## RuAl (Pm-3m), randomly placed Al vacancies, 11.8 per 100 lattice sites, or 24% of the Al sites
r2SCAN on PBEsol geometries results
remark: run without spin, though such a defect may be magnetic
N(E_F): 0.81 states/(eV atom)

## a-InGaZnO (In:Ga:Zn = 1:3:2), Ga atom (bonded to 4 O at 1.80 to 1.87 Å) (the lower in coupling of 2 such), non-defective cell, melt-quench realization 7
LAK on r2SCAN geometries results
remark: such values missed their lab check; a learned potential made the glass
⁷¹Ga NMR quadrupolar coupling parameter C_Q: -11.9 MHz